Calculated properties

crystal  case  functional  remark  defect level (0/-1) above EV of a-ZrO2 [eV]
interstitial H near the interface of amorphous ZrO2 on amorphous Al2O3  1.9 Å into the amorphous ZrO2 from interface 2, bonded to 1 O at charge +1, bonded to 2 Zr at charge -1  HISS  one site in one model; a metastable level in HSE06; the H stays a proton, with its electrons on the stack's own atoms; the same calculation in HSE06 missed its lab check  4.10